DFT results

r²SCAN run on OsGa3 (space group P42/mnm), self-trapped hole (remark: no self-trapped carrier was found) finished: polaron self-trapping energy = 0.00 eV